First-principles data

According to PBEsol at r2SCAN's lattice, a v_O-H_i pair in antiferrodistortive SrTiO3 (Cs configuration, almost C2v, q = +1) (remark: the perfect host has unstable modes in r2SCAN; the H fills the vacancy) has an average H–Ti bond length (2 bonds of the defect H, 70-site supercell, single k-point) of 2.063 Å.